| Crystal | Case | Functional | Remark | Result |
|---|---|---|---|---|
| a-TiSi2O6 | reaction Ti-O + H2O → Ti-OH + H-O of one molecule with one Ti-O bond, at one 1.81 Å bond picked as typical, with the attacked Ti bonded to 4 O, and the leaving O to 1 Si and 1 Ti at an angle of 155° to the bond, with the molecule beside it, before it reacts | r2SCAN+rVV10 | a learned potential made the glass; other bonds change too | Ti(attacked)–O(leaving) distance 1.81 Å; Ti–O_mol distance at the attacked Ti 2.08 Å; O(molecule)–H(transferred) distance 0.99 Å; distance d(O–H) between the leaving and transferred atoms 3.57 Å |
| a-TiO2 | reaction Ti-O + NH3 → Ti-NH2 + H-O of one molecule with one Ti-O bond, at one typical 1.82 Å bond of the attacked TiO5 unit, leaving O shared by 2 Ti with a bond angle of 146°, product-state values | r2SCAN+rVV10 | a learned potential made the glass; other bonds change too; the attacked bond doesn't fully break | Ti(attacked)–O(leaving) distance 2.04 Å; Ti–N_mol distance at the attacked Ti 2.13 Å; N(molecule)–H(transferred) distance 3.81 Å; distance d(O–H) between the leaving and transferred atoms 0.98 Å |